Calculated properties

1. Li2LaPd2 (I4/mmm): r²SCAN computed band gap 0.00 eV